formula	case	method	remark	total electron-impact ionization cross section at 70 eV [Å²]	total electron-impact ionization cross section at 100 eV [Å²]	total electron-impact ionization cross section at 200 eV [Å²]	total electron-impact ionization cross section at 500 eV [Å²]	total electron-impact ionization cross section at 1000 eV [Å²]
gaseous Sn(OtBu)2	name: bis(tert-butoxo)tin	binary-encounter-Bethe (BEB) theory on G0W0 levels//ωB97X-D3(BJ)	not checked against measurements	31.5	30.6	24.2	14.1	8.55
gaseous V(NCO)4	name: tetrakis(isocyanato)vanadium	binary-encounter-Bethe (BEB) theory on G0W0 levels//ωB97X-D3(BJ)	not checked against measurements	21.0	21.5	18.4	11.5	7.16
gaseous Ga(O2CH)	name: (formato)gallium	binary-encounter-Bethe (BEB) theory on G0W0 levels//ωB97X-D3(BJ)	not checked against measurements	8.31	8.40	7.20	4.63	2.95
gaseous CFI	name: fluoroiodomethylene	binary-encounter-Bethe (BEB) theory on G0W0 levels//ωB97X-D3(BJ)	not checked against measurements	8.03	7.71	6.06	3.55	2.15
gaseous Rh(CO)(PF3)	name: carbonyl(trifluorophosphine)rhodium	binary-encounter-Bethe (BEB) theory on G0W0 levels//ωB97X-D3(BJ)	not checked against measurements	15.6	15.9	13.7	8.61	5.38
gaseous GaMe2(hfac)	name: (hexafluoroacetylacetonato)dimethylgallium	binary-encounter-Bethe (BEB) theory on G0W0 levels//ωB97X-D3(BJ)	not checked against measurements	25.9	26.8	23.4	15.1	9.53
gaseous MnH(CO)5	name: pentacarbonylhydridomanganese	binary-encounter-Bethe (BEB) theory on G0W0 levels//ωB97X-D3(BJ)	not checked against measurements	18.4	19.0	16.5	10.5	6.58
gaseous IMe	name: 1,3-dimethylimidazol-2-ylidene	binary-encounter-Bethe (BEB) theory on G0W0 levels//ωB97X-D3(BJ)	not checked against measurements	17.0	16.5	13.2	7.73	4.69
gaseous RhF	name: rhodium monofluoride	binary-encounter-Bethe (BEB) theory on G0W0 levels//ωB97X-D3(BJ)	not checked against measurements	8.17	8.20	6.97	4.36	2.72
gaseous TeOF	name: fluorooxotellurium	binary-encounter-Bethe (BEB) theory on G0W0 levels//ωB97X-D3(BJ)	not checked against measurements	7.02	7.03	5.86	3.59	2.21
gaseous RhO(OH)	name: hydroxooxorhodium	binary-encounter-Bethe (BEB) theory on G0W0 levels//ωB97X-D3(BJ)	not checked against measurements	9.32	9.42	8.02	5.01	3.12
gaseous IrCl(CO)2	name: dicarbonylchloroiridium	binary-encounter-Bethe (BEB) theory on G0W0 levels//ωB97X-D3(BJ)	not checked against measurements	15.1	15.0	12.3	7.41	4.55
gaseous AlCl(NH2)2	name: diamidochloroaluminium	binary-encounter-Bethe (BEB) theory on G0W0 levels//ωB97X-D3(BJ)	not checked against measurements	11.8	11.3	8.84	5.11	3.08
gaseous LaOBr	name: bromooxolanthanum	binary-encounter-Bethe (BEB) theory on G0W0 levels//ωB97X-D3(BJ)	not checked against measurements	12.9	12.3	9.48	5.44	3.26
gaseous Pd(OH)(dmap)	name: (1-dimethylamino-2-propoxo)(hydroxo)palladium	binary-encounter-Bethe (BEB) theory on G0W0 levels//ωB97X-D3(BJ)	not checked against measurements	27.5	27.2	22.3	13.4	8.21
gaseous AlEt3	name: triethylaluminium	binary-encounter-Bethe (BEB) theory on G0W0 levels//ωB97X-D3(BJ)	not checked against measurements	22.2	21.2	16.3	9.36	5.62
gaseous SnMe3(CH2Ph)	name: (benzyl)trimethyltin	binary-encounter-Bethe (BEB) theory on G0W0 levels//ωB97X-D3(BJ)	not checked against measurements	31.5	30.1	23.3	13.4	8.03
gaseous Pd(allyl)(NH2)	name: (allyl)(amido)palladium	binary-encounter-Bethe (BEB) theory on G0W0 levels//ωB97X-D3(BJ)	not checked against measurements	18.2	17.8	14.3	8.55	5.22
gaseous MoOCl(OH)	name: chloro(hydroxo)oxomolybdenum	binary-encounter-Bethe (BEB) theory on G0W0 levels//ωB97X-D3(BJ)	not checked against measurements	11.8	11.7	9.55	5.77	3.54
gaseous SbH(iPr)2	name: hydridodiisopropylantimony	binary-encounter-Bethe (BEB) theory on G0W0 levels//ωB97X-D3(BJ)	not checked against measurements	23.6	22.4	17.2	9.81	5.87